DFT results

tetragonal TiAuAg2 intermetallic (space group No. 139) was studied in DFT-PBEsol, where its E_form equals -0.09 eV atom⁻¹.